{"compound": "half-Heusler TiNiGe", "space_group": "#216", "method": "r2SCAN meta-GGA", "mean electron effective mass [electron masses]": 0.96}
{"compound": "K2PdBrCl3", "space_group": "#38", "method": "r²SCAN+rVV10", "mean electron effective mass [electron masses]": 0.95}
{"compound": "ordered Cs0.5Rb1.5AuP", "space_group": "#6", "method": "r²SCAN+rVV10", "mean electron effective mass [electron masses]": 0.37}
{"compound": "C10H14N4O4S", "space_group": "#43", "method": "r²SCAN+rVV10", "mean electron effective mass [electron masses]": 8.30}
{"compound": "C18H22I2N2O7", "space_group": "#5", "method": "r²SCAN+rVV10", "mean electron effective mass [electron masses]": 6.90}
{"compound": "Sr3Ga3Ge2TaO14", "space_group": "#150", "method": "r2SCAN meta-GGA", "mean electron effective mass [electron masses]": 0.47}
{"compound": "AuNb(PO4)2", "space_group": "C2/m", "method": "r2SCAN meta-GGA", "mean electron effective mass [electron masses]": 1.40}
{"compound": "PaI4Cl", "space_group": "#87", "method": "r²SCAN+rVV10", "mean electron effective mass [electron masses]": 9.60}
{"compound": "K3La2YO6", "space_group": "#12", "method": "r2SCAN meta-GGA", "mean electron effective mass [electron masses]": 0.82}
{"compound": "Na3Ba3As2P", "space_group": "#189", "method": "r²SCAN+rVV10", "mean electron effective mass [electron masses]": 0.40}
{"compound": "CaAmV2O8", "space_group": "I-4m2", "method": "r2SCAN meta-GGA", "mean electron effective mass [electron masses]": 11.00}
{"compound": "Tl2HgBr2Cl2", "space_group": "#12", "method": "r²SCAN+rVV10", "mean electron effective mass [electron masses]": 0.42}